First-principles data

Q: What does DD-RSH-CAM give for a Be atom occupying a Ti lattice site (Be_Ti) in rutile titania?
A: The max. stable charge state q is 2 e and the lowest stable charge state is -2 e.

Q: What does r2SCAN with HSE06 band edges give for interstitial W (W_i) in PZT 50/50 (#160) (remark: a lower state may be missing)?
A: The max. stable charge state q is 6 e.